amorphous Ga2O3 (a-Ga2O3), O atom (bonded to 3 Ga; 2.69 Å from the defect) at an O vacancy holding one H (charge +1; as H on metal; the missing O was bonded to 3 Ga; nearest metals Ga at 1.7 Å, Ga at 1.9 Å, Ga at 2.3 Å, Ga at 3.0 Å and Ga at 3.7 Å); r2SCAN meta-GGA (remark: such values missed their lab check; a learned potential made the glass); ¹⁷O quadrupole coupling C_Q (eQV_zz/h): 5.88 MHz; asymmetry parameter of the nuclear quadrupole interaction: 0.23